Calculated properties

Sr2TiAlO6 in Fm-3m, on the lattice of Sr2ZrAlO6 | HSE06 hybrid DFT | calculated band gap E$_g$: 0.00 eV
Al$_3$InN$_2$As$_2$ in P3m1 | HSE12 | N(E) within ~0.2 eV of E$_F$: 0.037 states/eV per atom